First-principles data

A neutral Nb monovacancy (VNb) in NbTi<sub>3</sub>Si<sub>4</sub> (Pmmm, #47) (simulation box of 32 atoms) was studied in DFT-PBE, where its density of states within about 0.4 eV of the Fermi level equals 0.648 states/eV per atom.

Ga replacing Ni (GaNi) (next to 2 Cu and 6 Sn) in Ni<sub>2</sub>AuCuSn<sub>4</sub> (P2/m, #10) (site fraction 1/8) was studied in DFT-PBEsol, where its density of states within about 0.4 eV of the Fermi level equals 0.404 states/eV per atom.

A neutral Zr monovacancy (VZr) in HfZrC<sub>2</sub> (P4/mmm, #123) (simulation box of 32 atoms) was studied in DFT-r2SCAN, where its density of states within about 0.4 eV of the Fermi level equals 0.237 states/eV per atom.

Within DFT-PBE, Zr substituting for W in Hf2Nb3WN6 (P3m1) (1 in 4) is found to have a density of states within about 0.4 eV of the Fermi level of 0.299 states/eV per atom.

Within DFT-r2SCAN, C replacing B (CB) in TiCrB<sub>4</sub> (P6/mmm, #191) (C doping level: 25%) is found to have a density of states within about 0.4 eV of the Fermi level of 0.300 states/eV per atom, a spin polarisation near the Fermi level of 43.73 %, a net spin moment of the cell of 2.899 μB and a largest spin moment on one atom of 2.858 μB.

Within optB88-vdW, a neutral Hf monovacancy (VHf) in HfNbC<sub>2</sub> (Pmmn, #59) (simulation box of 32 atoms) is found to have a density of states within about 0.4 eV of the Fermi level of 0.274 states/eV per atom.

Within DFT (LDA), rock-salt ZrC (Fm-3m, #225) is found to have a density of states within about 0.4 eV of the Fermi level of 0.160 states/eV per atom.

Within DFT (LDA), a neutral Nb-on-Zr antisite defect (NbZr) in ZrNbO<sub>4</sub> (P-4m2, #115) (simulation box of 24 atoms) (remark: doubtful) is found to have a density of states within about 0.4 eV of the Fermi level of 0.642 states/eV per atom.

Ge3C (P3m1) was studied in DFT-r2SCAN (remark: doubtful), where its density of states within about 0.4 eV of the Fermi level equals 0.149 states/eV per atom.

Within r2SCAN+rVV10, a neutral Mo-on-Hf antisite defect (MoHf) (site 1 of 2) in Hf<sub>3</sub>MoC<sub>4</sub> (R-3m, #166) (simulation box of 32 atoms) is found to have a density of states within about 0.4 eV of the Fermi level of 0.247 states/eV per atom.

Within DFT-PBE, full-Heusler VFe<sub>2</sub>Sn (remark: not the ground state) is found to have a density of states within about 0.4 eV of the Fermi level of 1.013 states/eV per atom, a spin polarisation near the Fermi level of 41.34 % and a largest spin moment on one atom of 0.626 μB.

Within DFT-PBE, Sn replacing Sb (SnSb) in CrSb<sub>2</sub> (Pnnm, #58) (site fraction 1/16) (remark: not the ground state) is found to have a density of states within about 0.4 eV of the Fermi level of 0.480 states/eV per atom, a spin polarisation near the Fermi level of -7.43 %, a net spin moment of the cell of 23.46 μB and a largest spin moment on one atom of 2.917 μB.